hybrid DFT (HSE06) predicts that Ir at the In position (Ir(In)) in bixbyite diindium trioxide (#206) (charge +2, spin 1, on the In site with 6 O at a mean 2.18 Å, about Ci symmetry, nucleus: In with 6 O at 2.12 to 2.28 Å, 3.37 Å from the atom with the most spin, mean of 2 alike) (remark: the isotropic part lacks core polarization) has an isotropic ¹¹⁵In hyperfine coupling a of -9.90 MHz and an axial ¹¹⁵In hyperfine coupling b (A∥ = a + 2b) of 0.35 MHz.